* isolated neutral Zn–Y atom pair, lowest state found, referenced to the free atoms: scalar-relativistic ωB97M-V (remark: not checked against measurements) energy relative to the separated atoms at R = 2 Å 3.340 eV, energy relative to the separated atoms at R = 2.2 Å 1.716 eV, energy relative to the separated atoms at R = 2.4 Å 0.838 eV, energy relative to the separated atoms at R = 2.6 Å 0.300 eV, energy relative to the separated atoms at R = 2.8 Å 0.042 eV
* Si(100)-(2×1) surface made up of H–Si–Si–NH₂ dimers with all NH₂ groups on one side of the row, band of the rock of NH2 bonded to Si (mixed with the Si-N stretch of NH2 bonded to Si; the lower in wavenumber of 2 such; 3 modes per cell) at the reacting site after the step N-H* + MoO2Cl2 → N-MoO2Cl* + HCl, supercell cross-section 1.2 nm²: rev-vdW-DF2 (remark: the product may have lower forms) harmonic freq. (intensity-weighted avg.) 810 cm-1
* the (011) surface of non-polar orthorhombic (Pbcn) ZrO2, with water at a chemical potential of -1.5 eV from a free molecule's energy at 0 K, lowest termination found: r2SCAN+rVV10 (remark: not checked against measurements; the Pbcn crystal isn't quite a minimum) water coverage 5.2 H2O per nm²
* clean RuAl(110) slab, intact adsorbed MoO2Cl2, θ = 1.00 nm⁻²: r2SCAN on r2SCAN+rVV10 geometries (remark: partly dissociated, with a bond stretched by over 18%; at best metastable, as a reacted form is lower) WF after adsorption 4.92 eV
* one additional Mo atom in an H-free amorphous SiOC network with 9% C, charge +1, Fermi level at the gap centre, ⟨lowest-energy site⟩ averaged over the simulation cells: PBEsol on r2SCAN geometries (remark: not checked against measurements; the glass is a bond-switching model) solution energy relative to bulk Mo 4.64 eV, solution energy relative to an isolated Mo atom -2.48 eV
* a-InGaZnO₄ (low density, 5.53 g/cc), In atom (with a share of the trapped electrons; neighbours O at 2.09, 2.15, 2.22 and 2.28 Å; nearest metal In at 2.68 Å; 4.54 Å from the defect) at an O vacancy holding one H (charge -1; as H on metal; the missing O was bonded to 1 In, 1 Ga and 1 Zn; nearest metals Ga at 1.8 Å, Zn at 1.9 Å, In at 2.6 Å, Ga at 2.8 Å and Ga at 3.4 Å): r²SCAN (remark: a learned potential made the glass; metals trap two of the electrons, and in HSE06 such forms are almost never as stable as charge +1) increase in s-electron count within the atomic sphere relative to the same atom without the defect 0.12
* amorphous SiO₂ surface with an OH density of 4.1 nm⁻², reaction O-H* + SiH2(NEt2)2 → O-SiH(NEt2)2* + H2 (SiH2(NEt2)2 = bis(diethylamino)silane), 1.45 nm² slab cell, gas phase at 10 Pa: transition-state theory on optB88-vdW//r2SCAN+rVV10 (remark: r2SCAN+rVV10 missed its lab check on sticking probabilities; one patch of a glass that a learned potential made; the adsorbed and transition states count from slightly different forms of the surface; the slab has a lower form; with estimated vibrations) log10 of the rate constant from the adsorbed state in s⁻¹ at 250 °C -2.4
* boundary of a (303̄1) twin in WC (structure type WC): GGA-PBEsol (remark: not checked against measurements) separation energy 4.92 J m-2
* scandium trialuminide (Al₃Sc) (space group Pm3̄m, cubic), Al on the Sc site (Al_{Sc}): RPBE + dilute-defect thermodynamics (remark: not checked against measurements) apparent defect formation energy at 300 °C, stoichiometric composition 1.54 eV, E_f^eff (300 °C, 0.2 at.% excess Al) 0.07 eV, E_f^eff (300 °C, 0.2 at.% excess Sc) 3.06 eV
* the gas-phase reaction Si(NMe2)3(NiPr2) → Si(NMe2)3 + NiPr2: CCSD(T)//PBE0-D3(BJ) (remark: not checked against measurements) DH_298 (bond dissociation enthalpy) 395.6 kJ mol⁻¹
* Co (space group Fm-3m), free-standing 1.73 nm thick (100) film, 10 atomic layers, 300 K, current along [011]: RPBE on rescaled PBEsol geometries (remark: not checked against measurements) ballistic conductance per unit width at E − E_F = -0.2 eV 29.5 G₀/nm, ballistic conductance per unit width at E − E_F = -0.1 eV 30.6 G₀/nm, ballistic conductance per unit width at E − E_F = +0.1 eV 32.0 G₀/nm, ballistic conductance per unit width at E − E_F = +0.2 eV 31.6 G₀/nm
* Ga₂O₃ (amorphous), O atom (bonded to 3 Ga; 3.40 Å from the defect) at an O vacancy holding one H (charge +1; as H on metal; the missing O was bonded to 3 Ga; nearest metals Ga at 1.9 Å, Ga at 2.2 Å, Ga at 2.3 Å, Ga at 3.3 Å and Ga at 3.7 Å): r²SCAN (remark: not checked against measurements; a learned potential made the glass; without the cell's charged background, about 0.2 eV higher per unit of positive charge; with the core hole its sign may differ) initial-state O 1s binding energy relative to the average for oxygen in the defect-free film -0.49 eV, defect-induced initial-state shift in the O 1s binding energy of the same atom -0.27 eV
* platinum ditelluride (PtTe₂) (space group P3̄m1, trigonal), structure optimized with r2SCAN: HSE (remark: without dispersion, so weakly bound layers or chains may lie too far apart) mean Fermi velocity v_F 6.43 ×10⁵ m/s
* RuO(Me-amd) adsorbed on the Ru(0001) surface, Me-amd: N,N'-dimethylacetamidinate: rev-vdW-DF2 shortest Ru-Ru bond length at the adsorbate/surface interface 2.30 angstrom, minimum adsorbate–surface N–Ru distance 2.07 angstrom, minimum adsorbate–surface C–Ru distance 2.19 angstrom, minimum adsorbate–surface O–Ru distance 1.97 angstrom, Ru–N bond length in the adsorbate 2.11 angstrom, r_max(C–N), adsorbate-internal bonds 1.47 angstrom
* ring cleavage of surface-bound cyclo[C(C)CHCHCHCH] to give the open-chain species CHCHCHCHCC* on Mo(110): RPBE//rev-vdW-DF2 reaction barrier measured from the adsorbed reactant 0.42 eV
* WO₃(001) (monoclinic, clean surface), ordered monolayer of the phosphonic acid C2H7O3P (R-PO(OH)2 → RPO3H* + H*, R = ethyl, H* on a surface anion): r2SCAN+rVV10 on rev-vdW-DF2 geometries (remark: not checked against measurements; a small difference, which magnifies errors; at one density or more, protons moved, so the layer isn't quite the equation's product) differential reaction energy per molecule from 1.84 to 3.69 molecules/nm² (negative = favorable) -2.2 eV
* the reaction SiCl4* → SiCl3* + Cl* on Si-terminated C54-TiSi2(111) precovered with 8.8 Si per nm², 1.36 nm² cell: RPBE//rev-vdW-DF2 (remark: DFT didn't follow the whole path) reverse activation barrier from the separately adsorbed products 1.48 eV, transition-state energy relative to the gas-phase reactant 1.25 eV
* nickel monoaluminide (NiAl) (space group Pm3̄m, cubic), free-standing (100) slab, 0.72 nm thick,, 5 atomic layers, symmetric Al termination: PBEsol on rescaled r2SCAN geometries (remark: this method missed its lab check on elements' work functions) work function Φ 3.99 eV
* one K atom on a free-standing GaSe monolayer missing one Se atom from its upper face, adatom arriving from the upper side, at its relaxed position: r2SCAN+rVV10 (remark: this method missed its lab check) h above the central plane of the sheet 4.26 angstrom
* bare a-Al₂O₃ surface, surface O atom (bonded to H and 2 Al; donating an H bond to O; 0.2 Å below the adsorbate-free surface's top heavy atom) beside reacted H2O (split into OH (on Al) and H (on O)), θ = 0.90 nm⁻²: r2SCAN+rVV10 (remark: one small patch, and a learned potential made the glass; other products may be lower) r(O-H) 1.00 angstrom, d_min(O–Al) 1.80 angstrom, length of the longest oxygen–aluminum bond 1.86 angstrom, donated H-bond length (H···O) 1.62 angstrom
* cubic indium(III) oxide, P replacing In (P_{In}), In position of site symmetry C2, defect charge +2, defect density 1E20/cm³, electron-phonon scattering not included: r2SCAN + T-matrix and Boltzmann transport (remark: this method missed its lab check on dopants that give free carriers; the defect's scattering is probably a little low) lattice thermal conductivity suppression (1 − κ_L/κ_L,0) at 300 K 38 %, 1/κ_defective − 1/κ_pristine at 300 K 45 m K/kW
* gas-phase dissociative electron attachment e⁻ + isoprene → CH3CCH2 + C2H3⁻, parent molecule: 2-methyl-1,3-butadiene: PBE0-D3(BJ)//ωB97X-D3(BJ) (remark: not checked against measurements) thermochemical reaction threshold ΔE(0 K) 4.17 eV
* bond scission of adsorbed CHCHCC that gives C₂H₂* and C2* on the Si-terminated (111) surface of CoSi₂: RPBE//rev-vdW-DF2 (remark: not checked against measurements) reaction energy with each species adsorbed separately 0.17 eV
* β-Si₃N₄(0001) surface terminated with 6.0 OH nm⁻² and 6.0 NH nm⁻², reaction N-H* + Hf(NO3)4 → N-Hf(NO3)3* + HNO3, 1.50 nm² slab cell, gas phase at 10 Pa: transition-state theory on HSE06-D3(BJ)//r2SCAN+rVV10 (remark: r2SCAN+rVV10 missed its lab check on sticking probabilities; includes a surface proton's move; other bonds change too; the slab has a lower form; with estimated vibrations) log10 of the rate constant from the adsorbed state in s⁻¹ at 250 °C -10.5
* Al(C₂H₅)F₂* on Al-terminated Al₃Ti(110): rev-vdW-DF2 minimum adsorbate–surface Al–Ti distance 2.85 angstrom, shortest Al-Al bond length at the adsorbate/surface interface 2.85 angstrom, minimum adsorbate–surface F–Al distance 1.88 angstrom, Al–C bond length in the adsorbate 1.97 angstrom, C–C bond length in the adsorbate 1.53 angstrom, Al–F bond length in the adsorbate 1.87 angstrom
* tetragonal (P42/nmc) HfO2 with Te on 3.12% of the cation sites, stress-free, one quasi-random Hf31TeO64 cell: r2SCAN+rVV10 (remark: this method missed its lab check; the tetragonal cell is distorted, and is tetragonal only on average; the cell is held, and may deform if free; linear only in small fields; functionals disagree widely; the atoms moved further after the cell was relaxed, which leaves some stress) average low-frequency dielectric constant at constant strain 57.3, lowest principal clamped static permittivity ε^S 19.3, median principal value of the static relative permittivity tensor, constant strain 66.5, highest principal component of the static clamped-strain permittivity 86.0
* palladium silicide (Pd₂Si) (space group P6̄2m, hexagonal), N interstitial migration, rate-limiting transition state for 3D diffusion, N with 2 Si and 3 Pd neighbors: r²SCAN d_min(N-Si) 1.82 angstrom, d_min(N-Pd) 2.04 angstrom, N offset from the nearest ideal Pd position 1.66 angstrom, N hop length 1.28 angstrom
* reaction RuH₂(CO)₃(g) + e⁻ → RuH₂(CO)₂⁺(g, rearranged) + CO(g) + 2e⁻: ωB97M-V//ωB97X-D3(BJ) (remark: not checked against measurements; unsure, as CCSD(T) disagrees) thermochemical reaction threshold ΔE(0 K) 9.43 eV
* the gas-phase ion-pair formation e⁻ + ZrCp(OH) → ZrCp⁺ + OH⁻ + e⁻: B2GP-PLYP-D3(BJ)//ωB97X-D3(BJ) (remark: not checked against measurements) thermochemical reaction threshold ΔE(0 K) 9.41 eV
* C (space group Fd-3m), interstitial Fe, neutral, 2 unpaired electrons: r2SCAN + T-matrix and Boltzmann transport (remark: this method missed its lab check; leaves out scattering by the defect's spin or reorientation) n_defect for a 10% reduction in κ_L at 300 K 8.8e+17 per cm³, n_defect for a 50% reduction in κ_L at 300 K 1.1e+19 per cm³
* clean Cu(100), ordered monolayer of the thiol C12H26S (R-SH → RS* + ½ H2, R = dodecyl), molecules packed at 5.26 per nm², 2 to a cell: optB88-vdW on rev-vdW-DF2 geometries (remark: not checked against measurements; without the metal adatoms that real thiolates bind) per-molecule reaction energy ΔE_r (from the uncoated surface and gaseous reactant, ΔE_r < 0 favorable) -2.70 eV
* hexafluorobutadiene adsorbed on bare Ge(100), with buckled dimers (p(2×2)), intact molecule, surface coverage 0.78 nm^-2: r2SCAN+rVV10 (remark: this method missed its lab check) adsorption energy E_ads (negative = exothermic) -2.24 eV